tetragonal ordered PuOI₀.₇₅Cl₀.₂₅ (space group I4mm, #107)
functional: DFT-HSE06
remark: doubtful
theoretical band gap: 1.6 eV

monoclinic Cs₃RbRhO₄ (space group Cm, #8)
functional: DFT-PBEsol
remark: doubtful: two programs disagree under PBEsol
mean electron effective mass: 3.16 m_e

Al4AsSb3 (space group P3m1), (11-20) surface, 8.5 Å film
functional: DFT-r2SCAN
surface energy: 0.6 J/m2

tetragonal TiTaGe (space group I4/mmm, #139), Zr dopant on a Ta site (Zr_Ta), 1 in every 10 substituted
functional: r2SCAN-L
remark: doubtful: it includes the strain energy of another functional's geometry
substitution energy: 0.2 eV

orthorhombic InGa₂N₃ (space group Pmn2₁, #31), Sn dopant on an In site (Sn_In), 1 in every 4 substituted
functional: DFT-r2SCAN
substitution energy: 1.1 eV

Ca2Au4InAl3 (space group P-4m2)
functional: DFT-PBEsol
density of states within about 0.4 eV of the Fermi level: 0.412 states/eV per atom

orthorhombic YHfNi₂Al₄ (010) (space group Amm2, #38), 10.1 Å slab
functional: DFT-PBEsol
work function: 4.2 eV

TaMoRuCo2Rh3 (space group Pm)
functional: MACE-MPA-0 (machine-learned potential)
transverse speed of sound in a polycrystal: 3.217 km/s
elastic Debye temperature: 446.2 K

Bi2TeSe3Cl8 (space group P1)
functional: vdW-DF-cx
remark: doubtful: it includes the strain energy of another functional's geometry
energy of mixing from BiTe2Cl4 and BiSe2Cl4 in the P-1 structure: -10.14 meV/atom

monoclinic ordered Cd₀.₄Zn₀.₆Te₀.₁S₀.₃Se₀.₆ (space group Pm, #6)
functional: DFT-r2SCAN
volume: 25 Å³/atom

Pt3Pd2, (110) film, about 8 Å thick ({100} on the underlying cubic axes), with Cu for the outermost Pd
functional: DFT-HSE06
work function: 5.2 eV

GeS2 (space group P42/nmc), Se substituting for Ge, 1 in 8
functional: rVV10
substitution energy: 2.3 eV